Computed values

According to optB86b-vdW on r2SCAN geometries, iridium diffusing by the vacancy mechanism in W₂C in P3̄1m (substitutional on the W site, paired with V_W) (remark: not checked against measurements) has a solute-vacancy binding energy (positive if they attract) of 0.42 eV.

At the spin-polarized r2SCAN+rVV10 on geometries relaxed without spin level, a shorted capacitor of polar (Pca21) Hf0.5Zr0.5O2 (001) between O-ended RuO2(100) electrodes (8 cation planes thick, ordered alloy, rutile RuO2 strained to fit the film, abrupt single-domain model, polarization counted from cubic fluorite, with 1/2 O removed for each outermost cation at its top interface, polarized away from the top interface) (remark: not checked against measurements; an energy is sensitive to spin; the reference film became distorted at an interface; includes any change in the interface's reconstruction) shows an energy change from the stoichiometric interface (relative to O2 at 0 K, uncorrected) of 2.47 eV per O removed.

According to r2SCAN with semicore states, an O atom (bonded to 3 In and 1 Zn at 1.87 to 2.27 Å) in amorphous In-Ga-Zn oxide (In:Ga:Zn = 3:1:1) (defect-free, quenched sample 7) (remark: such values missed their lab check; a learned potential made the glass) has a quadrupole coupling C_Q of ¹⁷O of 2.68 MHz.

At the r2SCAN meta-GGA level, Ir_i in amorphous In₂O₃ (Fermi level at the middle of the band gap) (remark: not checked against measurements; a learned potential made the glass; no lower charge was tried; the cell was lower at charge 0, +1, +2 and +3, which isn't counted) shows a most stable charge state of -1 e.

According to a mean-field microkinetic model on rev-vdW-DF2 (worse than guessing on published processes), Ru-on-Ru(101̄5) thermal ALD with (dmbd)Ru(CO)₃ dosed first, O₂ second and H₂ third (doses: 10 Pa for 2 s then 100 Pa for 10 s then 100 Pa for 10 s, with 5 s purges, dmbd: 2,3-dimethylbutadiene) (remark: this model missed its lab check; every site acts as a step edge in the model; the precursor already loosens a ligand as it lands; the model has no sink for the precursor's carbon, so any that stays limits growth; the precursor may go on decomposing, so the real window may end far lower; the film may be impure; the window has gaps) has a lowest temperature of the ALD window (scanned from 50 to 400 °C) of 100 °C.

At the r2SCAN+rVV10 on rev-vdW-DF2 geometries level, an ordered monolayer of the sulfonic acid C4H10O3S (R-SO3H → RSO3* + H*, R = butyl, H* on a surface anion) on pristine (101̄0) surface of wurtzite ZnO (2.39 × 10¹⁴ molecules/cm², 2 per cell) (remark: this kind of calculation missed its lab check; such changes were mostly too negative) shows a change in work function on coating (the step in the vacuum level, with no band bending) of 0.22 eV.

According to r2SCAN meta-GGA, C-substituted AlAs (F-43m, As-site dopant fraction 6.25%, dopant concentration 1.4×10²¹ cm⁻³) (neutral dopants on a regular lattice, r2SCAN cell of the dopant-free crystal, SOC off) (remark: the same calculation in HSE06 missed its lab check) has an optical effective mass (undoped host with as many holes in rigid bands) of 0.578 m_e and a unscreened plasma energy (undoped host with as many holes in rigid bands) of 1.80 eV.

At the r2SCAN meta-GGA level, an O atom (bonded to 2 In and 1 Ga; 3.19 Å from the defect) at interstitial H (charge -1; as H on metal; nearest metals Ga at 1.7 Å, In at 1.8 Å, Ga at 2.7 Å, In at 3.1 Å and Ga at 3.3 Å) in a-In-Ga-O (cation ratio In:Ga = 1:1) (remark: such values missed their lab check; a learned potential made the glass; usually not the lowest form at this charge; includes a lasting rearrangement of the glass) shows a quadrupole coupling C_Q of ¹⁷O of 5.07 MHz and a field-gradient asymmetry η of 0.38.

According to transition-state theory on r2SCAN+rVV10, the reaction N-Zr(NMe2)3* + NH3 + NH3 → N-Zr(NH2)(NMe2)2* + HNMe2 + NH3 (co-reactant's ligand exchange; following N-H* + Zr(NMe2)4 → N-Zr(NMe2)3* + HNMe2; the grafted Zr is bonded to one NH and one NH2 of the surface) on β-Si3N4(0001) with 6.0 NH2 and 6.0 NH per nm² (1.50 nm² cell) (remark: this method missed its lab check on barriers; the products lie above the transition state) has a log10 of the rate constant of crossing the barrier in s⁻¹ (from the adsorbed state, 100 °C) of 1.3, a log10 of the rate constant of crossing the barrier in s⁻¹ (from the adsorbed state, 200 °C) of 3.4, a log10 of the rate constant of crossing the barrier in s⁻¹ (from the adsorbed state, 300 °C) of 4.7 and a log10 of the rate constant of crossing the barrier in s⁻¹ (from the adsorbed state, 400 °C) of 5.7.

According to rev-vdW-DF2, the reaction MoO2Br2* → MoO2Br* + Br* on Si-terminated Mo3Si(110) precovered with 17.7 Mo per nm² (1.35 nm² cell) (remark: this method missed its lab check on clean surfaces' barriers; it may split as it lands) has an activation barrier from the adsorbed reactant of 0.06 eV.

According to DD-PBE0 on HSE06 geometries, the point defect Re_{Si} in alpha-quartz SiO₂ in P3₂21 (charge +1, spin 1, about C2 symmetry, nucleus: O with 2 Si at 1.60 to 1.62 Å, 3.52 Å from the atom with the most spin, mean of 2 alike) has an isotropic ¹⁷O hyperfine coupling a of -0.22 MHz, an axial ¹⁷O hyperfine coupling b (A∥ = a + 2b) of -0.27 MHz, a quadrupole coupling eQVzz/h of ¹⁷O of -5.34 MHz and a net spin on the atom (in its Voronoi cell) of 0.001 electrons.

At the r2SCAN+rVV10//rev-vdW-DF2 level, Mo(OH)Cl₄* → MoCl₄* + OH* on Si-terminated Mo₅Si₃(110) (remark: the same calculation in rev-vdW-DF2 missed its lab check) shows an activation barrier from the adsorbed reactant of 0.31 eV.

At the r2SCAN+rVV10 level, the reaction Al-O + NH3 → Al-NH2 + H-O of one molecule with one Al-O bond in non-crystalline Al₂SiO₅ (single typical site: bond length 1.8 Å, Al under attack with 4 O neighbors, departing O with 3 Al neighbors and angles to the bond of 123° and 127°) (remark: barely checked against measurements; a learned potential made the glass; other bonds change too; probably about 0.2 eV too low, to judge by coupled cluster on molecules; the search is unsure in glasses with a metal; includes the molecule's move from another atom, where it may react more easily; the attacked bond doesn't fully break) shows an activation barrier (from the molecule's lowest state beside the bond) of 0.87 eV.

According to DFT-LDA, antipolar orthorhombic (Pbca) ZrO2 with Si on 6.25% of the cation sites and Ce on 6.25% of the cation sites (stress-free, one quasi-random Zr28Si2Ce2O64 cell) (remark: not checked against measurements) has an energy relative to the polar Pca21 phase of 7.8 meV per formula unit.

According to rev-vdW-DF2, the band of the symmetric C-H stretch of CH3 bonded to Al (2 modes per cell) at the reacting site after the step O-H* + AlMe3 → O-AlMe2* + CH4 on amorphous InGaZnO₄ with a surface OH density of 6.9 nm⁻² (A_cell = 1.2 nm²) (remark: one small patch, and a learned potential made the glass; the product may have lower forms) has a mean length of the stretching bonds of 1.106 Å.

At the ωB97M-V/SMD//B3LYP-D4 level, the aqueous cleavage of the Si-Ge bond of Si(OH)2F-GeH3 (a cluster model of SiGe) by OH⁻ (3 further explicit waters, etchant at 1 mol/L, associative path) (remark: this method missed its lab check) shows a Gibbs energy of the reactant complex relative to the separated reactants (25 °C) of -23.0 kJ/mol, a Gibbs energy of the first transition state relative to the separated reactants (Si-O forms, 25 °C) of 28.4 kJ/mol, a Gibbs energy of the first intermediate relative to the separated reactants (adduct, 25 °C) of -25.1 kJ/mol, a Gibbs energy of the second transition state relative to the separated reactants (Si-Ge breaks, 25 °C) of -18.2 kJ/mol, a Gibbs energy of the second intermediate relative to the separated reactants (with the bond broken and a new group on the center, 25 °C) of -49.7 kJ/mol and a Gibbs energy of the third transition state relative to the separated reactants (H transfer, 25 °C) of -32.9 kJ/mol.